Calculated properties

Ca1 In4 Rh1 [Pmma, no. 51]
functional: isotropic Eliashberg theory in r2SCAN
superconducting transition temperature from isotropic Eliashberg theory: 0.0 K